r²SCAN predicts that SnTiF6 (space group #9) has an electronic permittivity by r2SCAN of 2.90.